Computed values

## CoCN2 (P63/mmc)
PBEsol results
volume: 8.5 Å³ per atom

## Pt3Ge (#140)
r2SCAN results
lattice constant a: 5.536 Å
lattice constant c: 7.990 Å
density: 17.85 g/cm³
mean distance to the nearest neighbour: 2.565 Å
shortest distance from Ge to its first shell of neighbours: 2.498 Å
longest distance from Ge to its first shell of neighbours: 3.134 Å

## Pd4MnY2As3 (#115)
HSE06 results
calculated band gap: 0.00 eV

## C14 Mn2Zr, NM calculation
rev-vdW-DF2 results
volume: 14.0 Å³ per atom

## V2ZrHfN4 (#160)
PET-OMat-S (machine-learned potential) results
bulk modulus: 239 GPa

## PtP2O2 (R-3m)
rev-vdW-DF2 results
density of states within about 0.2 eV of the Fermi level: 0.273 states/eV per atom

## CH7P7O4 (#7)
rVV10 results
mean electron mass: 2.64 electron masses

## Pb4HgSe4Te (#107)
PBEsol results
energy of formation: -0.38 eV per atom

## WTa3As4 (#2)
PBEsol results
density of states within about 0.4 eV of the Fermi level: 0.417 states/eV per atom
energy relative to the Cc order: 1.401 meV/atom

## Y3C (R-3m)
MACE-MPA-0 (machine-learned potential) results
volume: 26.0 Å³ per atom

## Mn2HgMgTe4 (#160)
MACE-MPA-0+D3(BJ) (machine-learned potential) results
remark: not the ground state
bulk modulus: 39 GPa

## Ta2Cr3Ru (R-3m)
PET-OMat-S (machine-learned potential) results
remark: without LO-TO splitting
top optical phonon: 356 cm⁻¹

## H2HgF4 (C2/m)
PBEsol+D3 results
calculated smallest direct gap: 3.304 eV

## Al4Ni2PtHf (#160)
SevenNet-0 (machine-learned potential) results
lowest optical phonon at the zone centre (negative if imaginary): 68.56 cm⁻¹

## Pd4CoNiIn6 (I4/mmm)
AM05 results
remark: doubtful: it includes the strain energy of another functional's geometry
energy of formation: -0.35 eV per atom

## PdFeNb6 (#200)
PET-OMat-S (machine-learned potential) results
longitudinal speed of sound in a polycrystal: 5.602 km/s
transverse speed of sound in a polycrystal: 2.729 km/s
elastic Debye temperature: 354.2 K